An ordered alloy with As on 1 of 16 Mo sites in Mo in Im-3m (neutral Mo15As cell of symmetry Pm-3m) was studied in DFT (r2SCAN), where its mean lattice constant a (of the host's cell) equals 3.145 Å. Within DFT (r2SCAN), ordered As-for-Ge substitution (1 per 16 Ge sites) in Ge in Fd$\bar{3}$m, No. 227 (neutral Ge$_{15}$As supercell, space group F$\bar{4}$3m) is found to have a mean lattice constant a (of the host's cell) of 5.710 Å.